First-principles data

Crystal; Case; Method; Remark; Result
tetragonal (P42/nmc) HfO2 with Y on 12.5% of the cation sites and Mo on 6.25% of the cation sites; stress-free, one quasi-random Hf26Y4Mo2O64 cell; HSE06; "the same calculation in r2SCAN+rVV10 missed its lab check; the tetragonal cell is distorted, and is tetragonal only on average"; "⟨ε^S⟩, static relative permittivity 29.2; lowest principal low-frequency permittivity at constant strain, electronic plus ionic 22.7; intermediate principal value of the clamped static dielectric tensor 30.4; highest principal static relative permittivity at constant strain 34.6"
perovskite phase of LaLuO₃; epitaxial (110) film, in-plane biaxial strain of -2%, orthorhombic Pnma, pseudocubic a ≤ b, monodomain, 0 K, strain held fixed; LDA; not checked against measurements; "avg. static dielectric constant κ 27.4; static dielectric constant perpendicular to the film 24.7; static dielectric tensor component εaa 26.2; static dielectric constant along b 26.2; static permittivity εc 30.0"
Sn-doped t-ZrO₂ (P42/nmc, 6.25% Sn on cation sites); coherent with the (001) plane of the polar phase at 0% biaxial strain, in its own most stable orientation, one SQS supercell (Zr₃₀Sn₂O₆₄); PBEsol; the same calculation in r2SCAN+rVV10 missed its lab check; "⟨ε^S⟩, static relative permittivity 59.8; strain-clamped static relative permittivity normal to the film, fourfold axis perpendicular to the film normal 83.5; lowest principal low-frequency permittivity at constant strain, electronic plus ionic 19.4; intermediate principal value of the clamped static dielectric tensor 68.4; highest principal static relative permittivity at constant strain 91.6"
monoclinic (P21/c) Hf₀.₅Zr₀.₅O₂ with Al on 6.25% of cation sites and Cl on 3.12% of anion sites; fully relaxed Hf₁₅Zr₁₅Al₂O₆₂Cl₂ supercell, one special quasi-random structure; HSE06; -; "⟨ε^S⟩, static relative permittivity 18.3; lowest principal low-frequency permittivity at constant strain, electronic plus ionic 15.9; intermediate principal value of the clamped static dielectric tensor 18.9; highest principal static relative permittivity at constant strain 20.2"
monoclinic (P21/c) ZrO2 with Y on 12.5% of the cation sites and compensating vacancies on 3.12% of the O sites; clamped to the polar phase's (001) plane at 0% biaxial strain, in its own lowest orientation, one quasi-random Zr28Y4O62 cell; PBEsol; not checked against measurements; "⟨ε^S⟩, static relative permittivity 20.1; clamped static out-of-plane κ for the long axis along the film normal and the 2-fold axis in the film plane 17.4; direction-averaged optical permittivity 5.12; lowest principal low-frequency permittivity at constant strain, electronic plus ionic 17.3; intermediate principal value of the clamped static dielectric tensor 21.1; highest principal static relative permittivity at constant strain 22.0"
monoclinic (P21/c) Hf0.25Zr0.75O2 with Sr on 6.25% of the cation sites and compensating vacancies on 3.12% of the O sites; stress-free, one quasi-random Zr23Hf7Sr2O62 cell; r2SCAN+rVV10; -; "⟨ε^S⟩, static relative permittivity 19.2; lowest principal low-frequency permittivity at constant strain, electronic plus ionic 16.0; intermediate principal value of the clamped static dielectric tensor 20.4; highest principal static relative permittivity at constant strain 21.3"
Ba/Nb co-doped tetragonal Hf₀.₅Zr₀.₅O₂ (P42/nmc) with 6.25% Ba and 12.5% Nb on the cation sites; fully relaxed Hf₁₃Zr₁₃Nb₄Ba₂O₆₄ supercell, one special quasi-random structure; r2SCAN; "the same calculation in r2SCAN+rVV10 missed its lab check; the tetragonal cell is distorted, and is tetragonal only on average; the cell is held, and may deform if free"; "⟨ε^S⟩, static relative permittivity 35.2; lowest principal low-frequency permittivity at constant strain, electronic plus ionic 18.5; intermediate principal value of the clamped static dielectric tensor 36.1; highest principal static relative permittivity at constant strain 51.0"
polar orthorhombic (Pca21) HfO₂ with Y on 6.25% of the cation sites and compensating vacancies on 1.56% of the O sites, with the dopants filling adjacent cation planes in turn, normal to the polar phase's b axis; no applied stress or strain, modeled with a Hf₃₀Y₂O₆₃ cell; HSE06; -; "⟨ε^S⟩, static relative permittivity 21.3; static dielectric constant for E ∥ a (long axis), clamped cell 18.5; static relative permittivity εr along the b axis at constant strain 22.3; κ along the polar axis c (static, fixed strain) 23.1"
polar orthorhombic (Pca21) Hf0.25Zr0.75O2 with Gd on 6.25% of the cation sites and compensating vacancies on 1.56% of the O sites; stress-free, one quasi-random Zr23Hf7Gd2O63 cell; HSE06; -; "⟨ε^S⟩, static relative permittivity 24.2; static dielectric constant for E ∥ a (long axis), clamped cell 20.6; static relative permittivity εr along the b axis at constant strain 25.4; κ along the polar axis c (static, fixed strain) 26.5"
Ca,W-codoped polar orthorhombic HfO₂ (Pca2₁) with 3.12% Ca and 3.12% W on the cation sites; fully relaxed Hf₃₀CaWO₆₄ supercell, one special quasi-random structure; r2SCAN+rVV10; -; "⟨ε^S⟩, static relative permittivity 21.7; static dielectric constant for E ∥ a (long axis), clamped cell 19.4; static relative permittivity εr along the b axis at constant strain 23.4; κ along the polar axis c (static, fixed strain) 22.3"
monoclinic (P21/c) Hf₀.₅Zr₀.₅O₂ with Y on 3.12% of cation sites and F on 1.56% of anion sites; fully relaxed Zr₁₆Hf₁₅YO₆₃F supercell, one special quasi-random structure; r2SCAN; -; "⟨ε^S⟩, static relative permittivity 18.7; lowest principal low-frequency permittivity at constant strain, electronic plus ionic 15.5; intermediate principal value of the clamped static dielectric tensor 19.5; highest principal static relative permittivity at constant strain 21.1"
tetragonal (P42/nmc) Hf0.5Zr0.5O2 with Ag on 6.25% of the cation sites and compensating vacancies on 4.69% of the O sites; stress-free, one quasi-random Hf15Zr15Ag2O61 cell; r2SCAN; "the same calculation in r2SCAN+rVV10 missed its lab check; the tetragonal cell is distorted, and is tetragonal only on average"; "⟨ε^S⟩, static relative permittivity 29.2; lowest principal low-frequency permittivity at constant strain, electronic plus ionic 25.2; intermediate principal value of the clamped static dielectric tensor 28.8; highest principal static relative permittivity at constant strain 33.6"
Ga/V co-doped tetragonal ZrO₂ (P42/nmc) with 9.38% Ga and 9.38% V on the cation sites; fully relaxed Zr₂₆Ga₃V₃O₆₄ supercell, one special quasi-random structure; LDA; "the same calculation in r2SCAN+rVV10 missed its lab check; the tetragonal cell is distorted, and is tetragonal only on average; functionals disagree widely"; "⟨ε^S⟩, static relative permittivity 50.9; lowest principal low-frequency permittivity at constant strain, electronic plus ionic 20.8; intermediate principal value of the clamped static dielectric tensor 38.5; highest principal static relative permittivity at constant strain 93.6"
Sc/V co-doped tetragonal HfO₂ (P42/nmc) with 3.12% Sc and 3.12% V on the cation sites; fully relaxed Hf₃₀ScVO₆₄ supercell, one special quasi-random structure; r2SCAN; "the same calculation in r2SCAN+rVV10 missed its lab check; the tetragonal cell is distorted, and is tetragonal only on average; the cell is held, and may deform if free; linear only in small fields; functionals disagree widely"; "⟨ε^S⟩, static relative permittivity 30.4; lowest principal low-frequency permittivity at constant strain, electronic plus ionic 18.6; intermediate principal value of the clamped static dielectric tensor 34.1; highest principal static relative permittivity at constant strain 38.6"
Al/W co-doped tetragonal HfO₂ (P42/nmc) with 6.25% Al and 3.12% W on the cation sites; fully relaxed Hf₂₉Al₂WO₆₄ supercell, one special quasi-random structure; HSE06; "the same calculation in r2SCAN+rVV10 missed its lab check; the tetragonal cell is distorted, and is tetragonal only on average"; "⟨ε^S⟩, static relative permittivity 22.2; lowest principal low-frequency permittivity at constant strain, electronic plus ionic 16.1; intermediate principal value of the clamped static dielectric tensor 23.9; highest principal static relative permittivity at constant strain 26.5"
tetragonal (P42/nmc) HfO2 with Ce on 12.5% of the cation sites; clamped to the polar phase's (001) plane at -2% biaxial strain, in its own lowest orientation, one quasi-random Hf28Ce4O64 cell; LDA; "the same calculation in r2SCAN+rVV10 missed its lab check; the tetragonal cell is distorted, and is tetragonal only on average; the cell is held, and may deform if free"; "⟨ε^S⟩, static relative permittivity 38.4; out-of-plane static permittivity at constant strain, with the four-fold axis perpendicular to the film 22.3; lowest principal low-frequency permittivity at constant strain, electronic plus ionic 22.1; intermediate principal value of the clamped static dielectric tensor 41.1; highest principal static relative permittivity at constant strain 51.9"
monoclinic Hf₀.₅Zr₀.₅O₂:Se (P21/c, Se on 6.25% of anion sites); fully relaxed Hf₁₆Zr₁₆O₆₀Se₄ supercell, one special quasi-random structure; LDA; -; "⟨ε^S⟩, static relative permittivity 21.7; lowest principal low-frequency permittivity at constant strain, electronic plus ionic 17.5; intermediate principal value of the clamped static dielectric tensor 23.4; highest principal static relative permittivity at constant strain 24.1"
monoclinic (P21/c) ZrO2 with La on 6.25% of the cation sites and Cl on 3.12% of the anion sites; stress-free, one quasi-random Zr30La2O62Cl2 cell; r2SCAN; -; "⟨ε^S⟩, static relative permittivity 21.7; lowest principal low-frequency permittivity at constant strain, electronic plus ionic 18.3; intermediate principal value of the clamped static dielectric tensor 22.9; highest principal static relative permittivity at constant strain 23.9"
monoclinic (P21/c) HfO₂ with Y on 3.12% of cation sites and H on 1.56% of anion sites; fully relaxed Hf₃₁YO₆₃H supercell, one special quasi-random structure; PBEsol; -; "⟨ε^S⟩, static relative permittivity 18.0; lowest principal low-frequency permittivity at constant strain, electronic plus ionic 14.9; intermediate principal value of the clamped static dielectric tensor 18.6; highest principal static relative permittivity at constant strain 20.5"
anatase TiO2 with 1 Y for Ti and 1 V for Ti in 16 formula units; lowest arrangement found, stress-free, space group P1, the ideal anatase cell's axes a ≤ b, single domain at 0 K and fixed strain; LDA; "the same calculation in r2SCAN+rVV10 missed its lab check; a very soft mode makes the permittivity uncertain along one axis; the cell is polar, so this may be a frozen ferroelectric's response"; "avg. static dielectric constant κ 64.4; static dielectric tensor component εaa 42.2; static dielectric constant along b 124; static permittivity εc 27.5"
8-formula-unit BaZrO₃ perovskite supercell with 1 Ge substituted for Zr; single-domain C2/m phase at 0 K, strain fixed at the stress-free geometry, pseudocubic a ≤ b ≤ c; LDA; "the same calculation in r2SCAN+rVV10 missed its lab check; its symmetry isn't settled"; "avg. static dielectric constant κ 45.8; static dielectric tensor component εaa 46.9; static dielectric constant along b 45.3; static permittivity εc 45.3"
Y/V co-doped tetragonal Hf₀.₅Zr₀.₅O₂ (P42/nmc) with 9.38% Y and 9.38% V on the cation sites; fully relaxed Hf₁₃Zr₁₃Y₃V₃O₆₄ supercell, one special quasi-random structure; PBEsol; the same calculation in r2SCAN+rVV10 missed its lab check; "⟨ε^S⟩, static relative permittivity 42.2; lowest principal low-frequency permittivity at constant strain, electronic plus ionic 26.4; intermediate principal value of the clamped static dielectric tensor 40.8; highest principal static relative permittivity at constant strain 59.3"
8-formula-unit SrZrO₃ perovskite supercell with 1 Ce substituted for Zr; single-domain P1̄ phase at 0 K, strain fixed at the stress-free geometry, pseudocubic a ≤ b ≤ c; PBEsol; the same calculation in r2SCAN+rVV10 missed its lab check; "avg. static dielectric constant κ 37.9; static dielectric tensor component εaa 42.4; static dielectric constant along b 35.0; static permittivity εc 36.3"
P21/c ZrO₂ with 6.25% of the cations replaced by Sr and 12.5% by Ta; fully relaxed Zr₂₆Ta₄Sr₂O₆₄ supercell, one special quasi-random structure; HSE06; -; "⟨ε^S⟩, static relative permittivity 21.0; lowest principal low-frequency permittivity at constant strain, electronic plus ionic 16.9; intermediate principal value of the clamped static dielectric tensor 22.1; highest principal static relative permittivity at constant strain 23.8"